Simulation summary

| compound | space group | functional | result |
|---|---|---|---|
| TaMo2W4Al | P4/mmm | r2SCAN | density 14.75 g/cm³; mean distance to the nearest neighbour 2.743 Å; lattice constant a 4.483 Å; lattice constant c 6.357 Å; mean distance from the Mo site to its 8 nearest neighbours 2.748 Å |
| NbAg3 | Pm-3m | PBE | density 9.466 g/cm³; mean distance to the nearest neighbour 2.956 Å; lattice constant a 4.181 Å; mean distance from the Ag site to its 12 nearest neighbours 2.956 Å |